Computed values

formula  space group  system  functional  E_vac − EF [eV]
rhombohedral Cu₃Ir₂ (101̄1)  R3̄m  4.6 Å thick layer  LDA  5.16
tetragonal Pt₂RhTi₃ (101)  P4/mmm  10.9 Å thick layer  r²SCAN  4.36
K4ZnSb2  R-3m  (10-10) surface, 6.9 Å film  PBEsol  2.82
BaZnAl2  R-3m  (11-20) surface, 6.5 Å film  AM05  2.60